First-principles data

compound & space group & theory & result \\
\hline
K2YBiTe4 & P2/m & r2SCAN+rVV10 & stiffness coefficient c44 22.0 GPa; stiffness coefficient c55 22.1 GPa; stiffness coefficient c66 22.7 GPa; stiffness coefficient c15 -10.1 GPa; stiffness coefficient c25 10.3 GPa; stiffness coefficient c35 0.2 GPa \\
monoclinic C₁₄H₁₄ClNO₅ & P2₁, no. 4 & r2SCAN+rVV10 & m*_DOS (electrons) 11 m0; 300 K effective density of conduction-band states NC 9.2e+20 per cm³; CB1–CB2 separation 0.02 eV; hole effective mass mp* 4.1 m0; density of states effective mass of holes 6.6 m0; effective density of states for holes at room temperature 4.2e+20 per cm³ \\
ZrCu & Pnma & r2SCAN meta-GGA & mean atomic volume 17.4 A^3/atom \\
B1 LaSe & - & r2SCAN+rVV10 & absorption cross section per unit volume of a small sphere in water from 400 to 700 nm 36 μm²/μm³; absorption cross section per unit volume of a small sphere in water from 700 to 1350 nm 19 μm²/μm³ \\